DFT results

[PET-OMat-S (machine-learned potential)] Ti2Hf2CN3 in Imm2, orthorhombic (remark: without LO-TO splitting): highest-frequency Γ mode without LO–TO splitting = 652 1/cm
[r2SCAN] SrCuBi intermetallic in I41md, tetragonal (remark: without LO-TO splitting): highest-frequency Γ mode without LO–TO splitting = 164 1/cm
[PBEsol] Sr4SeS2Te in Pmmm, orthorhombic, keeping the Ba4SeS2Te lattice (remark: without LO-TO splitting): highest-frequency Γ mode without LO–TO splitting = 180 1/cm
[PBEsol] hafnium mercury sulfide HfHgS2 in P3m1, trigonal (remark: without LO-TO splitting): highest-frequency Γ mode without LO–TO splitting = 327 1/cm
[r2SCAN] Li2AlBSe4 in I-4 (remark: without LO-TO splitting): highest-frequency Γ mode without LO–TO splitting = 556 1/cm
[MACE-MPA-0 (machine-learned potential)] Mg3BN3 in P63/m, hexagonal (remark: without LO-TO splitting): highest-frequency Γ mode without LO–TO splitting = 873 1/cm
[r2SCAN] NbWSiC3 in P3m1, trigonal (remark: without LO-TO splitting): highest-frequency Γ mode without LO–TO splitting = 751 1/cm
[HSE06] cesium lithium iodide CsLiI2 in P4/nmm, tetragonal (remark: without LO-TO splitting): highest-frequency Γ mode without LO–TO splitting = 316 1/cm
[PET-OMat-S (machine-learned potential)] Cs2RuClBr5 in I4mm, tetragonal (remark: without LO-TO splitting): highest-frequency Γ mode without LO–TO splitting = 282 1/cm
[r2SCAN] LaTaN2O in Pmc21, orthorhombic (remark: without LO-TO splitting): highest-frequency Γ mode without LO–TO splitting = 925 1/cm
[PBEsol] WGe5C6 in C222 (remark: without LO-TO splitting): highest-frequency Γ mode without LO–TO splitting = 761 1/cm
[PBEsol] SrNiP in P-6m2 (remark: without LO-TO splitting): highest-frequency Γ mode without LO–TO splitting = 336 1/cm
[r2SCAN] BAlAs2 in Pmm2, orthorhombic, (001) biaxial strain, ε_∥ = +3%, ε_⊥ = 0 (remark: without LO-TO splitting): highest-frequency Γ mode without LO–TO splitting = 594 1/cm
[r2SCAN] Rb2MoCl4Br2 in I4/mmm, tetragonal (remark: without LO-TO splitting): highest-frequency Γ mode without LO–TO splitting = 325 1/cm
[PET-MAD-S 1.6 (machine-learned potential)] TaNb2Au6 intermetallic in R-3m, rhombohedral, pressurized to 8 GPa (remark: without LO-TO splitting): highest-frequency Γ mode without LO–TO splitting = 212 1/cm
[PBEsol] Mg2CdZn2Se5 in R3m, +1.5% biaxial strain in the (0001) plane (remark: without LO-TO splitting): highest-frequency Γ mode without LO–TO splitting = 310 1/cm